Calculated properties

r2SCAN meta-GGA gives a (10-10)-cut slab of In2PdLa3Mg3 (approximately 13 Å thick, indexed in the ordered unit cell, with Ga on the outermost In sites) a N(E) within ~0.2 eV of EF of 0.942 states/eV per atom. AM05 predicts that a (100)-oriented Ni5Pd4Fe4 surface (I4/m) (slab thickness = 9.4 Å) has a N(E) within ~0.2 eV of EF of 0.851 states/eV per atom, a spin polarization ratio near the Fermi energy of -64.72 % and a maximum local spin moment of 3.162 μB. DFT (PBEsol) gives the (010) surface of Bi2InSbTe6 (Imm2) (12.7 Å film) a N(E) within ~0.2 eV of EF of 0.515 states/eV per atom. MGGAC predicts that a (110)-oriented FeMoTa2 surface (Fm-3m) (slab thickness = 8.8 Å) has a N(E) within ~0.2 eV of EF of 0.723 states/eV per atom. HSE06 hybrid DFT predicts that MgPt2In (I4/mmm) has a N(E) within ~0.2 eV of EF of 0.193 states/eV per atom and a mean Fermi velocity ⟨vF⟩ of 12.60 10⁵ m/s. r2SCAN+SOC predicts that Ti5Nb (Amm2) has a N(E) within ~0.2 eV of EF of 1.189 states/eV per atom. WC predicts that a (010)-oriented MoTa2HfC4 surface (C2/m) (slab thickness = 6.3 Å) has a N(E) within ~0.2 eV of EF of 0.393 states/eV per atom. HSE06 hybrid DFT gives a (100)-oriented ScYSb surface (P4/nmm) (slab thickness = 4.3 Å) a N(E) within ~0.2 eV of EF of 0.959 states/eV per atom. DFT (PBEsol) gives a (101)-oriented Zn4Pd5Zr surface (P4/mmm) (slab thickness = 11.8 Å) (remark: doubtful) a N(E) within ~0.2 eV of EF of 0.460 states/eV per atom. DFT (PBEsol) predicts that a (110)-oriented triclinic cupric tungstate surface (slab thickness = 6.9 Å) (remark: not the ground state) has a N(E) within ~0.2 eV of EF of 0.248 states/eV per atom, a spin polarization ratio near the Fermi energy of -83.99 % and a maximum local spin moment of 0.658 μB. optB88-vdW predicts that a (100)-cut slab of Sc5SbSe5 (≈12-Å-thick layer, indices in the ordered crystal's lattice basis) has a N(E) within ~0.2 eV of EF of 0.508 states/eV per atom. SOGGA gives a (010)-oriented TaSiC2 surface (Cm) (slab thickness = 6.5 Å) (remark: doubtful) a N(E) within ~0.2 eV of EF of 0.158 states/eV per atom. DFT-LDA predicts that a (10-10)-oriented CuNi2Co2 surface (P-3m1) (slab thickness = 8.5 Å) has a N(E) within ~0.2 eV of EF of 1.128 states/eV per atom, a spin polarization ratio near the Fermi energy of -67.42 % and a maximum local spin moment of 1.910 μB. r2SCAN meta-GGA predicts that a (001)-oriented Ga3La surface (C2/m) (slab thickness = 13.9 Å) has a N(E) within ~0.2 eV of EF of 0.320 states/eV per atom. DFT-LDA predicts that a (100)-oriented Mo2MgSi2 surface (P4/mbm) (slab thickness = 13.2 Å) has a N(E) within ~0.2 eV of EF of 0.648 states/eV per atom. r2SCAN meta-GGA predicts that the (101) surface of VIr3In2 (P4/mmm) (11.2 Å film) has a N(E) within ~0.2 eV of EF of 0.579 states/eV per atom. DFT (PBEsol) predicts that Y3PSe2 (P-3m1) has a N(E) within ~0.2 eV of EF of 0.385 states/eV per atom, a GH of 50.48 GPa, a Young's modulus (Voigt–Reuss–Hill average) of 127.0 GPa, a C11 of 153.6 GPa, a C12 of 44.68 GPa and a C13 of 66.04 GPa. r2SCAN+rVV10 gives a (110)-oriented Al2MoW surface (P4mm) (slab thickness = 9.1 Å) a N(E) within ~0.2 eV of EF of 0.451 states/eV per atom. r2SCAN meta-GGA gives a (100)-oriented Y2Sb surface (I4/mmm) (slab thickness = 4.4 Å) a N(E) within ~0.2 eV of EF of 1.513 states/eV per atom. DFT (PBEsol) gives Al2Ga3N2As3 (R3m) a N(E) within ~0.2 eV of EF of 0.086 states/eV per atom. DFT (PBEsol) predicts that a (001)-oriented NiIr2 surface (Pnma) (slab thickness = 7.9 Å) has a N(E) within ~0.2 eV of EF of 1.712 states/eV per atom. DFT (PBEsol) gives PdIrRu (P3m1) a N(E) within ~0.2 eV of EF of 1.057 states/eV per atom, a GH of 141.4 GPa, a Young's modulus (Voigt–Reuss–Hill average) of 366.7 GPa, a C11 of 554.4 GPa, a C12 of 205.1 GPa and a C13 of 165.8 GPa. DFT (PBEsol) predicts that the (100) surface of Mg6AuZn (I4/mmm) (4.6 Å film) has a N(E) within ~0.2 eV of EF of 0.400 states/eV per atom. HSE06 hybrid DFT predicts that a (110)-oriented GaCuY2 surface (Fm-3m) (slab thickness = 4.9 Å) has a N(E) within ~0.2 eV of EF of 0.701 states/eV per atom. r2SCAN meta-GGA gives Zn4CuHf5 (P4/mmm) a N(E) within ~0.2 eV of EF of 0.665 states/eV per atom. DFT (PBEsol) gives a (100)-oriented MoV2Nb8 surface (C2/m) (slab thickness = 22.6 Å) a N(E) within ~0.2 eV of EF of 1.362 states/eV per atom. r2SCAN meta-GGA gives a (100)-oriented Al2PdFe2B2 surface (Cmmm) (slab thickness = 4.3 Å) a N(E) within ~0.2 eV of EF of 0.487 states/eV per atom, a spin polarization ratio near the Fermi energy of -12.48 % and a maximum local spin moment of 2.243 μB. HSE06 hybrid DFT predicts that the (110) surface of Y2ZrAs3 (I4/mmm) (8.4 Å film) has a N(E) within ~0.2 eV of EF of 0.233 states/eV per atom. v2-sregTM predicts that a (110)-cut slab of InPt2Sc (approximately 7 Å thick) has a N(E) within ~0.2 eV of EF of 0.375 states/eV per atom. r2SCAN meta-GGA predicts that AlAg2Co3 (C2/m) has a N(E) within ~0.2 eV of EF of 0.503 states/eV per atom, a spin polarization ratio near the Fermi energy of -46.21 % and a maximum local spin moment of 1.954 μB. optB88-vdW predicts that a (110)-oriented CuCo4Sc5 surface (P4/mmm) (slab thickness = 4.3 Å) has a N(E) within ~0.2 eV of EF of 0.985 states/eV per atom. HSEsol gives a (100)-oriented FeNb2Ta3 surface (Cmmm) (slab thickness = 9.0 Å) a N(E) within ~0.2 eV of EF of 0.758 states/eV per atom, a spin polarization ratio near the Fermi energy of 8.33 % and a maximum local spin moment of 2.987 μB.